Computed values

## VHg3O2F6 (space group C2/m)
r2SCAN+U+rVV10 results
in-plane hole effective mass: 2.1 m_e
valence-band density-of-states effective mass: 1.9 m_e
VB effective density of states at room temperature: 6.7e+19 cm^-3
splitting between the top valence band and the next same-spin band: 0.23 eV
depth of the opposite-spin valence-band top below the VBM: 0.28 eV